First-principles data

## amorphous Al2O3 film surface with an areal OH density of 7.2/nm², reaction O-[C3H9Si]* + MoF6 → O-MoF5* + [C3H9Si]F at a full inhibitor layer of (dimethylamino)trimethylsilane (bound by SiMe3(NMe2) + H* → SiC3H9* + C2H7N; 2.7 per nm²), surface cell area 1.11 nm², p = 10 Pa
transition-state theory on rev-vdW-DF2//r²SCAN+rVV10 results
remark: not checked against measurements; one patch of a glass that a learned potential made; the slab has a lower form; with estimated vibrations
log10 of the net rate per site in s⁻¹ at 250 °C, ignoring competing reactions: -9.2
log10 of the net rate per site in s⁻¹ at 400 °C, ignoring competing reactions: -7.5
log10 of the net rate per site in s⁻¹ at 550 °C, ignoring competing reactions: -6.3

## amorphous SiO2 with 4.1 OH per nm², reaction Mo(CO)6 → Mo(CO)5* + CO at a full inhibitor layer of benzotriazole (bound by benzotriazole + OH* → C6H4N3* + H2O; 2.1 per nm²), less one molecule per cell,, 1.45 nm² cell, gas at 10 Pa
transition-state theory on optB88-vdW//r²SCAN+rVV10 results
remark: not checked against measurements; one patch of a glass that a learned potential made; the reference layer relaxed to a lower form; the slab has a lower form; with estimated vibrations
log10 of the net rate per site in s⁻¹ at 150 °C, ignoring competing reactions: -6.7
log10 of the net rate per site in s⁻¹ at 250 °C, ignoring competing reactions: -5.3
log10 of the net rate per site in s⁻¹ at 350 °C, ignoring competing reactions: -4.4

## amorphous HfO2 with 6.7 OH per nm², reaction [C3H7O]* + HfCp(NMe2)3 → NMe2* + [C3H7O]Hf(C5H5)(NMe2)2 (HfCp(NMe2)3 = (cyclopentadienyl)tris(dimethylamido)hafnium) at a full inhibitor layer of isopropanol (bound by iPrOH + OH* → C3H7O* + H2O; 5.0 per nm²), 1.19 nm² cell, gas at 10 Pa
transition-state theory on optB88-vdW//r²SCAN+rVV10 results
remark: not checked against measurements; from a constrained structure, not a true saddle; one patch of a glass that a learned potential made; the final products' energy is unknown; with estimated vibrations
log10 of the net rate per site in s⁻¹ at 150 °C, ignoring competing reactions: -54.9
log10 of the net rate per site in s⁻¹ at 250 °C, ignoring competing reactions: -45.8
log10 of the net rate per site in s⁻¹ at 350 °C, ignoring competing reactions: -39.6

## amorphous Si3N4 with 4.3 NH2 and 4.3 NH per nm², carrying the product of Mo(cht)(CO)3 → Mo(cht)(CO)2* + CO, reaction Mo(cht)(CO)2* + H2 → Mo(cht)(CO)(H2)* + CO, 1.16 nm² cell, gas at 10 Pa
transition-state theory on optB88-vdW//r²SCAN+rVV10 results
remark: not checked against measurements; its edge-sharing tetrahedra may be unusually reactive; one patch of a glass that a learned potential made; the slab has a lower form; with estimated vibrations
log10 of the net rate per site in s⁻¹ at 150 °C, ignoring competing reactions: -20.0
log10 of the net rate per site in s⁻¹ at 250 °C, ignoring competing reactions: -15.5
log10 of the net rate per site in s⁻¹ at 350 °C, ignoring competing reactions: -12.5
log10 of the net rate per site in s⁻¹ at 450 °C, ignoring competing reactions: -10.2

## bare (111) face of copper, reaction Hf(OtBu)4 → Hf(OtBu)3* + OtBu* (Hf(OtBu)4 = tetrakis(tert-butoxo)hafnium) at a full inhibitor layer of butylphosphonic acid (bound by BuPO3H2 → PC4H10O3* + ½ H2; 5.4 per nm²), less one molecule per cell,, surface cell area 1.48 nm², p = 10 Pa
transition-state theory on r²SCAN+rVV10 results
remark: not checked against measurements; a surface atom is drawn up, over an unknown barrier; from a constrained structure, not a true saddle; the final products' energy is unknown; the inhibitors move aside, over an unknown barrier; the reference layer relaxed to a lower form; with estimated vibrations
log10 of the net rate per site in s⁻¹ at 150 °C, ignoring competing reactions: -41.1
log10 of the net rate per site in s⁻¹ at 250 °C, ignoring competing reactions: -34.1
log10 of the net rate per site in s⁻¹ at 350 °C, ignoring competing reactions: -29.3

## bare (110) face of tungsten, reaction Hf(OiPr)4 → Hf(OiPr)3* + OiPr* (Hf(OiPr)4 = tetraisopropoxohafnium) at a full inhibitor layer of acetic acid (bound by AcOH → C2H3O2* + ½ H2; 7.4 per nm²), less one molecule per cell,, surface cell area 1.48 nm², p = 10 Pa
transition-state theory on rev-vdW-DF2//r²SCAN+rVV10 results
remark: not checked against measurements; a higher saddle may lie on the way; the inhibitors move aside, over an unknown barrier; the product can fall back, so it assumes a further step that takes 1 s; with estimated vibrations
log10 of the net rate per site in s⁻¹ at 150 °C, ignoring competing reactions: -45.1
log10 of the net rate per site in s⁻¹ at 250 °C, ignoring competing reactions: -37.6
log10 of the net rate per site in s⁻¹ at 350 °C, ignoring competing reactions: -33.4

## bare (0001) face of ruthenium, reaction [C2H5O]* + Ru(EtCp)2 → EtCp* + [C2H5O]Ru(EtCp) (Ru(EtCp)2 = bis(ethylcyclopentadienyl)ruthenium) at a full inhibitor layer of ethanol (bound by EtOH → C2H5O* + ½ H2; 5.7 per nm²), surface cell area 1.57 nm², p = 10 Pa
transition-state theory on rev-vdW-DF2//r²SCAN+rVV10 results
remark: not checked against measurements; from a constrained structure, not a true saddle; the separated products may be too high; the top may be a constrained point on the way into the layer; with estimated vibrations
log10 of the net rate per site in s⁻¹ at 150 °C, ignoring competing reactions: -29.8
log10 of the net rate per site in s⁻¹ at 250 °C, ignoring competing reactions: -24.4
log10 of the net rate per site in s⁻¹ at 350 °C, ignoring competing reactions: -20.7

## bare (110) face of molybdenum, reaction MoO2Cl2 → MoO2Cl* + Cl* at a full inhibitor layer of butylamine (bound by BuNH2 → C4H10N* + ½ H2; 5.9 per nm²), surface cell area 1.54 nm², p = 10 Pa
transition-state theory on rev-vdW-DF2//r²SCAN+rVV10 results
remark: not checked against measurements; from a constrained structure, not a true saddle; the adsorbed precursor is ionized, so this holds only at about one per cell; the inhibitors move aside, over an unknown barrier; the rate leaves out the wait in a deeper state, so may be far too fast; the top may be a constrained point on the way into the layer; with estimated vibrations
log10 of the net rate per site in s⁻¹ at 250 °C, ignoring competing reactions: -18.5
log10 of the net rate per site in s⁻¹ at 400 °C, ignoring competing reactions: -14.5
log10 of the net rate per site in s⁻¹ at 550 °C, ignoring competing reactions: -11.9

## amorphous Ta2O5 film surface with an areal OH density of 4.7/nm², reaction O-H* + Hf(MeCp)2Me2 → O-Hf(MeCp)2Me* + CH4 (Hf(MeCp)2Me2 = dimethylbis(methylcyclopentadienyl)hafnium), surface cell area 1.27 nm², p = 10 Pa
transition-state theory on ωB97M-V//r²SCAN+rVV10 results
remark: r2SCAN+rVV10 missed its lab check on sticking probabilities; one patch of a glass that a learned potential made; the saddle covers only part of the step; the slab has a lower form
log10 of the net rate per site in s⁻¹ at 150 °C, ignoring competing reactions: 4.1
log10 of the net rate per site in s⁻¹ at 250 °C, ignoring competing reactions: 4.1
log10 of the net rate per site in s⁻¹ at 350 °C, ignoring competing reactions: 4.0
log10 of the net rate per site in s⁻¹ at 450 °C, ignoring competing reactions: 3.9